Calculated properties

Compound  Symmetry  System  Method  Remark  Result  lab value
Sr2ZnSbAs  Cmc21  -  r2SCAN+rVV10 and r2SCAN  signs depend on the cell's orientation  piezoelectric stress coefficient (e15) -0.03 C/m²; piezoelectric stress coefficient (e24) -0.18 C/m²; piezoelectric stress coefficient (e31) 0.12 C/m²; piezoelectric stress coefficient (e32) -0.39 C/m²; piezoelectric stress coefficient (e33) 0.15 C/m²  -
sodium uranium fluoride (Na2UF6)  P-3  -  r2SCAN+U  -  magnetic moment 0.0 μB per atom  -
HfZr2Ni3PdAs4  Pm  holes  r2SCAN+SOC  The undoped crystal's own electrons and holes change the coefficient by 10 μV/K or more up to 10²¹ per cm³ at 300 K, up to 10²¹ at 600 K and up to 10²¹ at 900 K, and the second set's often at heavier doping and lower temperature too. Those values, of which some even have their sign reversed, hang on the overlap, and on giving electrons and holes the same relaxation time. r2SCAN can close a real gap. HSE06 gives these bands no gap  Seebeck coefficient at 600 K (doping 1e+18 per cm³) -9 μV/K; Seebeck coefficient at 600 K (doping 1e+19 per cm³) -9 μV/K; Seebeck coefficient at 600 K (doping 1e+20 per cm³) -6 μV/K; Seebeck coefficient at 600 K (doping 1e+21 per cm³) 17 μV/K  -
barium yttrium copper sulfide (BaYCuS3)  Cmcm  holes in the valence band  HSE06+SOC  -  Seebeck coefficient at 600 K (doping 1e+18 per cm³) 646 μV/K; Seebeck coefficient at 600 K (doping 1e+19 per cm³) 449 μV/K; Seebeck coefficient at 600 K (doping 1e+20 per cm³) 262 μV/K; Seebeck coefficient at 600 K (doping 1e+21 per cm³) 108 μV/K  -
NaLiCO3  P-62m  -  HSE  -  electronic permittivity 2.19; refractive index 1.48; birefringence 0.139; reflectance below the gap 0.038; electronic polarisability 4.48 Å³ per formula unit  NaLiCO3 (triclinic): size of the birefringence 0.126 (single crystal, approximate)
As2Se2S  R-3m  holes in the valence band  r2SCAN+SOC  The undoped crystal's own electrons and holes change the coefficient by 10 μV/K or more up to 10¹⁸ per cm³ at 600 K and up to 10¹⁹ at 900 K, and the second set's often at heavier doping and lower temperature too. Those values hang on the gap, and on giving electrons and holes the same relaxation time. r2SCAN usually makes a gap too narrow. HSE06 gives these bands a gap of 0.80 eV  Seebeck coefficient at 600 K (doping 1e+18 per cm³) 610 μV/K; Seebeck coefficient at 600 K (doping 1e+19 per cm³) 461 μV/K; Seebeck coefficient at 600 K (doping 1e+20 per cm³) 270 μV/K; Seebeck coefficient at 600 K (doping 1e+21 per cm³) 106 μV/K  -
SrZn3(CO3)4  R32  -  r²SCAN  -  energy above hull 29 meV/atom; cohesive energy 5.30 eV/atom; density 4.12 g/cm³  -
pyrite-type GeN2  Pa-3  at T = 600 K  r²SCAN  -  frequency below which heat is carried (50%) 109 cm-1; frequency below which heat is carried (90%) 316 cm-1  -